Simulation summary

- wurtzite AlN, Ag replacing Al, charge +1, spin 3/2, about C3v symmetry, nucleus: Al with 4 N at 1.87 to 1.89 Å, 3.17 Å from the atom with the most spin, mean of 6 alike: r²SCAN on HSE06 geometries (remark: the isotropic part lacks core polarization) a$_{iso}$(²⁷Al) -5.17 MHz, b(²⁷Al) = (A$_∥$ − A$_{iso}$)/2 0.43 MHz